First-principles data

r2SCAN+D3(BJ) gives rutile GeO<sub>2</sub> (No. 136) a hole effective mass (harmonic mean over directions) of 1.292 m₀.
PBEsol+D3(BJ) predicts that GaAlN2 (P3m1) has a hole effective mass (harmonic mean over directions) of 0.715 m₀.
In experiments on unstrained C (diamond, Fd-3m), the hole mass is 1.1 m_e (300 K). GLLB-SC predicts that diamond (C) (+1.6% uniaxial strain along [001], other dimensions held) has a hole effective mass (harmonic mean over directions) of 0.336 m₀.
DFT (PBEsol) gives O3-ScNaO<sub>2</sub> (+2% biaxial strain in the (0001) plane, other dimensions held) (remark: doubtful) a hole effective mass (harmonic mean over directions) of 0.972 m₀.
r2SCAN+rVV10 predicts that wurtzite BP (P63mc) has a hole effective mass (harmonic mean over directions) of 0.342 m₀.
PBEsol+SOC gives ZrSiC<sub>2</sub> (No. 160) (+2.25% uniaxial strain along [0001], other dimensions held) a hole effective mass (harmonic mean over directions) of 0.724 m₀.
DFT (PBEsol) predicts that Ga2ScN3 (I-4m2) (on the lattice of Ga2AlN3) has a hole effective mass (harmonic mean over directions) of 0.923 m₀.
DFT (PBEsol) gives SnTiMg<sub>2</sub>O<sub>6</sub> (No. 146) (remark: doubtful) a hole effective mass (harmonic mean over directions) of 1.730 m₀.
DFT (PBEsol) gives Li<sub>2</sub>GeN<sub>2</sub> (No. 139) a hole effective mass (harmonic mean over directions) of 1.112 m₀, an elastic stiffness coefficient c<sub>11</sub> of 63.93 GPa, an elastic stiffness coefficient c<sub>12</sub> of 19.19 GPa, an elastic stiffness coefficient c<sub>13</sub> of 35.68 GPa and an elastic stiffness coefficient c<sub>33</sub> of 145.8 GPa.
Measurements on Si (Fd-3m) at ambient pressure find a hole mass of 0.49 m_e (300 K). WC predicts that hexagonal diamond Si (No. 194) (at 2 GPa) has a hole effective mass (harmonic mean over directions) of 0.268 m₀.
DFT (PBEsol) predicts that AlPSe<sub>4</sub> (No. 82) (remark: doubtful) has a hole effective mass (harmonic mean over directions) of 0.693 m₀.
Experiment gives GaP (F-43m) at ambient pressure a hole mass of 0.6 m_e (weighted average). RPBE gives GaP (at 0.5 GPa) a hole effective mass (harmonic mean over directions) of 0.192 m₀.
DFT (PBEsol) predicts that GaInCu<sub>2</sub>O<sub>4</sub> (No. 166) (remark: doubtful) has a hole effective mass (harmonic mean over directions) of 2.697 m₀.
DFT (PBEsol) gives AlB<sub>2</sub>N<sub>2</sub>P (No. 119) (-1.2% uniaxial strain along [100]) a hole effective mass (harmonic mean over directions) of 0.355 m₀, an E<sub>strained</sub> − E<sub>unstrained</sub> of 1.835 meV atom⁻¹ and a longitudinal stress in uniaxial tension (+) or compression (−) of -5.236 GPa.
PBE+D3 predicts that tetragonal InLiO<sub>2</sub> (remark: doubtful) has a hole effective mass (harmonic mean over directions) of 1.387 m₀.
DFT (PBE) gives ordered LiI<sub>0.875</sub>Cl<sub>0.125</sub> (No. 225) a hole effective mass (harmonic mean over directions) of 0.683 m₀.
DFT-LDA gives NaAsCO (R3m) (remark: doubtful) a hole effective mass (harmonic mean over directions) of 1.170 m₀.
PBEsol+D3(BJ) gives NaN<sub>3</sub> (No. 166) a hole effective mass (harmonic mean over directions) of 2.295 m₀.
DFT (PBEsol) predicts that cubic K3Sb (Fm-3m) (remark: doubtful) has a hole effective mass (harmonic mean over directions) of 0.430 m₀.
DFT (PBEsol) predicts that NiHfGe (No. 216) (-3.6% biaxial strain in the (001) plane, other dimensions held) has a hole effective mass (harmonic mean over directions) of 0.534 m₀, an E<sub>strained</sub> − E<sub>unstrained</sub> of 54.95 meV atom⁻¹ and an average in-plane normal stress (+ tensile, − compressive) of -16.44 GPa.
DFT-LDA predicts that c-BAs (+2.4% biaxial strain in the (001) plane, other dimensions held) has a hole effective mass (harmonic mean over directions) of 0.221 m₀.
LAK gives Al<sub>3</sub>AsSb<sub>2</sub> (No. 156) (+3% uniaxial strain along [0001]) a hole effective mass (harmonic mean over directions) of 0.211 m₀, an E<sub>strained</sub> − E<sub>unstrained</sub> of 8.710 meV atom⁻¹ and a longitudinal stress in uniaxial tension (+) or compression (−) of 3.257 GPa.
When CaO (Fm-3m) at ambient pressure is measured, the shear modulus is 74 GPa (single crystal, 273 K) and the Young's modulus is 200 GPa (ceramic). When CaO (NaCl type, Fm-3m) at ambient pressure is measured, the C11 is 223 GPa (single crystal, 298 K). When CaO (lime, Fm-3m) at ambient pressure is measured, the C12 is 60 GPa (single crystal, 298 K). DFT-LDA gives rock-salt CaO (Fm-3m) (at 16 GPa) a hole effective mass (harmonic mean over directions) of 0.763 m₀, a Voigt–Reuss–Hill shear modulus of 107.6 GPa, an aggregate Young's modulus Y (VRH) of 273.3 GPa, an elastic stiffness coefficient c<sub>11</sub> of 418.0 GPa and an elastic stiffness coefficient c<sub>12</sub> of 87.57 GPa.
SCAN gives ordered Sc<sub>0.5</sub>In<sub>0.5</sub>N (No. 123) (at 12 GPa) (remark: doubtful) a hole effective mass (harmonic mean over directions) of 0.498 m₀.
PBE+D3(BJ) gives CsAu (Pm-3m) a hole effective mass (harmonic mean over directions) of 0.171 m₀.
DFT (PBEsol) gives Ga<sub>3</sub>Sr<sub>3</sub>SiGe<sub>2</sub>H<sub>3</sub> (No. 146) (remark: doubtful) a hole effective mass (harmonic mean over directions) of 0.305 m₀.
PBE+D3 predicts that NaCl-type BaS (+1% biaxial strain in the (001) plane) has a hole effective mass (harmonic mean over directions) of 0.560 m₀, an E<sub>strained</sub> − E<sub>unstrained</sub> of 2.111 meV atom⁻¹ and an average in-plane normal stress (+ tensile, − compressive) of 1.003 GPa.
As measured, SiC (F-43m) has a hole mass of 0.45 m_e (3C). revTPSS predicts that 3C-SiC has a hole effective mass (harmonic mean over directions) of 0.488 m₀.
DFT (PBE) gives IrF<sub>3</sub> (No. 167) a hole effective mass (harmonic mean over directions) of 2.217 m₀.
PBEsol+U predicts that MgZnSe2 (R-3m) (remark: doubtful) has a hole effective mass (harmonic mean over directions) of 0.539 m₀.
DFT (PBEsol) gives BeTe (F-43m) (+1% uniaxial strain along [111]) a hole effective mass (harmonic mean over directions) of 0.278 m₀, a Voigt–Reuss–Hill shear modulus of 40.98 GPa, an aggregate Young's modulus Y (VRH) of 99.97 GPa, an E<sub>strained</sub> − E<sub>unstrained</sub> of 0.717 meV atom⁻¹ and a longitudinal stress in uniaxial tension (+) or compression (−) of 1.184 GPa.
WC gives B1 BaTe (-1% biaxial strain in the (001) plane) a hole effective mass (harmonic mean over directions) of 0.339 m₀.